compound	symmetry	case	theory	remark	m$_e$* [m0]
trigonal ordered In$_{0.125}$Ga$_{0.875}$Se$_{0.625}$S$_{0.375}$	P3m1	-3% biaxial strain in the (0001) plane	rev-vdW-DF2	doubtful	0.53
monoclinic C$_2$H$_7$NS	Cc	at 3 GPa	TASK	-	2.48
Be2C3	Pnnm	-	r2SCAN	-	0.35
trigonal YScCu$_2$O$_4$	P$\bar{3}$m1	-2.4% biaxial strain in the (0001) plane	TASK	-	0.96
tetragonal Ga$_2$Se$_2$Te	I4$_1$md	+0.5% biaxial strain in the (100) plane	MS2	doubtful	0.41
Cd2Hf3O8	C2/m	-	PBEsol	-	0.40
SrIn2CdCl6	R3	-	LDA	doubtful: it relaxed to a cell whose proportions differ from the given one's by over 8%	0.93
Mg2GaSbN4	Pmn21	-	vdW-DF2	-	0.18
monoclinic Zn$_2$MgWO$_6$	P2$_1$/c	-	r2SCAN	doubtful	1.11
C10H4Cl5NO2S	P-1	-1% uniaxial strain along [001]	HSE06+D3(BJ)	-	4.42
monoclinic C$_3$F$_3$BrN$_2$S$_3$	P2$_1$/m	-	r2SCAN+D3(BJ)	-	3.53
tetragonal B$_2$CS	I$\bar{4}$2d	-	r2SCAN	-	0.35